DFT results

When tetragonal NiPt$_5$Zn$_4$ (space group P4/mmm) is calculated with rVV10, the incompressibility is 172 GPa.